First-principles data

Compound  Space group  System  Functional  Remark  Result
Hf3SiN  Cmcm  -  the bands' velocities (r2SCAN, with PBEsol's spin-orbit correction)  -  plasma energy in r2SCAN, with any correction for spin-orbit coupling 3.40 eV
skutterudite Sn3Ir2Te3  -  -  r2SCAN  -  volume 26 Å³/atom
B2 MgAg  Pm-3m  spin-orbit: if heavy  phonons alone in r2SCAN, at 300 K  -  phonon-limited resistivity at 300 K in r2SCAN, with any correction for spin-orbit coupling 3.75 μΩ cm; mean free path of electrons at 300 K in r2SCAN, with any correction for spin-orbit coupling 25.9 nm
hexagonal Mo2Ni3P  P63/mmc  -  r2SCAN  -  volume 12 Å³/atom
rhombohedral SrGa2Sb2O7  R32  (0001) slab  r2SCAN  -  ionization potential 6.0 eV
orthorhombic InAsO3  Pnma  -  DD-r2SCANH with spin-orbit coupling  -  calculated band gap 4.2 eV
rhombohedral K3Mn2O8  R-3m  -  r2SCAN+U  -  shear modulus 16 GPa; Young's modulus 42 GPa
monoclinic SrNd2Si2Se8  Cc  ISPIN = 1  r2SCAN+rVV10  -  volume 27 Å³/atom
monoclinic Rh4GeAs3  Pm  -  r2SCAN  -  density 9.53 g/cm³; energy above competing phases 7 meV/atom; cohesive energy 4.85 eV/atom; states at Fermi level 0.40 per eV per atom
monoclinic Rb5GdMo4O16  P2/m  -  Boltzmann equation in r2SCAN+U  without scattering by spins  ratio of the best direction's lattice thermal conductivity to the worst's at 300 K by the Boltzmann equation in r2SCAN+U 1.09; lattice thermal conductivity in its worst direction at 300 K by the Boltzmann equation in r2SCAN+U 0.65 W/(m K); mean lattice thermal conductivity at 300 K by the Boltzmann equation in r2SCAN+U 0.69 W/(m K); mean lattice thermal conductivity in r2SCAN+U at 300 K in grains of 20 nm 0.601 W/(m K)
orthorhombic AgZnInTe3  C222  temperature: 900, bands: hse06, carriers: electrons, doping: 19  strained cells' levels (r2SCAN, without spin-orbit coupling)  -  electrons' deformation potential 5.2 eV
rhombohedral LiSbF6  R-3  -  HSE06  -  complexity factor of the electrons in HSE06 1; electron mass in HSE06, in the lightest direction 0.98 mₑ; electron mass in HSE06, in the heaviest direction 1.07 mₑ; assured complexity factor of the electrons in HSE06 1; assured density-of-states mass of the electrons in HSE06 1.01 mₑ
monoclinic ScMo2O6  P21  -  Boltzmann equation in the hybrid HSE06  without scattering by spins  ratio of the lattice thermal conductivity in HSE06 at 300 K in the best direction to that in the worst 1.23; lattice thermal conductivity in HSE06 at 300 K in the worst direction 8.69 W/(m K); mean lattice thermal conductivity at 300 K by the Boltzmann equation in HSE06 9.61 W/(m K)
tetragonal In11S16  P-4m2  -  r2SCAN+rVV10  -  spin polarisation of the current, negative for the minority spin 0.00 %; root-mean-square Fermi velocity 5.15 10⁵ m/s; lowest plasma frequency of any direction 1.85 eV; resistivity times mean free path 64.3 10⁻¹⁶ Ω m²; resistivity times mean free path, along the best axis 60.9 10⁻¹⁶ Ω m²; resistivity times mean free path, along the worst axis 72.4 10⁻¹⁶ Ω m²
trigonal Y3MgAl2  P-3m1  -  r2SCAN+rVV10  -  bulk modulus 60 GPa
Ag2Nb4O11  Cc  -  Meep, on r2SCAN with the gap of HSE06  -  efficiency of a flat lens's zone at 633 nm 52.4 %